First-principles data

| compound | case | theory | remark | quadrupole coupling C_Q of ⁷¹Ga [MHz] |
|---|---|---|---|---|
| low-density a-InGaZnO4 (ρ = 5.24 g/cm³) | Ga atom (bonded to 4 O; 2.78 Å from the defect) at an O vacancy holding one H (charge -1; as H on metal; the missing O was bonded to 2 In and 2 Zn; nearest metals In at 1.7 Å, Zn at 1.8 Å, In at 2.1 Å, Zn at 2.3 Å and Ga at 3.4 Å) | HSE06 on r2SCAN geometries | such values missed their lab check; a learned potential made the glass; it may ionize in a larger cell; metals trap two of the electrons, and in HSE06 such forms are almost never as stable as charge +1 | 26.5 |